| Compound | Case | Theory | Remark | Result |
|---|---|---|---|---|
| SiCl4 adsorbed on Si-terminated ZrSi2(021) (axes c < a < b) | - | rev-vdW-DF2 | this method missed its lab check | E_ads (negative if bound) -0.36 eV; formation energy relative to HCl(g), SiH4(g) and H2(g) -3.52 eV |
| SiCl4/N(CH3)2-covered tetragonal WSi2(112) (Si-terminated, 4.0 N(CH3)2/nm²) | lateral cell area: 1.24 nm² | optB88-vdW//rev-vdW-DF2 | the same calculation in rev-vdW-DF2 missed its lab check on clean surfaces | E_ads (negative if bound) -0.52 eV; weakening of adsorption relative to the clean surface (positive if weaker) 0.00 eV |
| H2O on the θ-CuAl2(101) surface terminated by Al and Cu | - | RPBE//rev-vdW-DF2 | the same calculation in rev-vdW-DF2 missed its lab check | E_ads (negative if bound) -0.23 eV |
| O3 adsorbed on GaN(10-10), with one OH on each top Ga and one H on each top N | coverage 1.01 per nm², intact | r²SCAN+rVV10 | not checked against measurements | adsorption energy E_ads (negative = exothermic) -0.49 eV |
| (CH3)2NNH2 adsorbed on Ru(0001) precovered with 2.9 tmm per nm² | 1.02 nm² cell, tmm: trimethylenemethane | optB88-vdW//rev-vdW-DF2 | the same calculation in rev-vdW-DF2 missed its lab check on clean surfaces | E_ads (negative if bound) -0.58 eV; weakening of adsorption relative to the clean surface (positive if weaker) 1.23 eV |
| HI adsorbed on Si-terminated NbSi2(10-12) precovered with 7.8 F per nm² | 1.53 nm² cell | rev-vdW-DF2 | this method missed its lab check on clean surfaces; the surface itself rearranges; the layer rearranges into a lower form than its reference | E_ads (negative if bound) -0.54 eV; weakening of adsorption relative to the clean surface (positive if weaker) -0.16 eV |
| Cl on NiSi2(111), Si-terminated and precovered with 13.0 Si adatoms/nm² | lateral cell area: 1.15 nm² | RPBE//rev-vdW-DF2 | the same calculation in rev-vdW-DF2 missed its lab check on clean surfaces | E_ads (negative if bound) -3.14 eV; weakening of adsorption relative to the clean surface (positive if weaker) 0.08 eV |
| TaCl5 adsorbed on fluorinated rutile TiO2(110), with 5.2 terminal F and 5.2 bridging F per nm² | coverage 0.87 per nm², intact | HSE06-D3//r²SCAN+rVV10 | not checked against measurements; depends on the slab's thickness; the surface is metastable, as it has a lower form | adsorption energy E_ads (negative = exothermic) -0.92 eV |